amorphous InGaZnO4, O atom (bonded to 3 In and 1 Zn; 3.39 Å from the defect) at interstitial H (charge -1; as a hydroxyl; nearest metals In at 2.5 Å, In at 2.5 Å, In at 2.6 Å, Zn at 2.9 Å and Ga at 3.1 Å) by HSE06 on r2SCAN geometries (remark: such values missed their lab check; a learned potential made the glass; metals trap two of the electrons, and in HSE06 such forms are almost never as stable as charge +1; includes a lasting rearrangement of the glass) => quadrupole coupling C_Q of ¹⁷O 4.78 MHz